Computed values

Compound	Space group	System	Functional	Computed band gap [eV]
FrAlGe	P4/nmm	(100) face, 10.8 Å thick film	hybrid DFT (HSE06)	0.00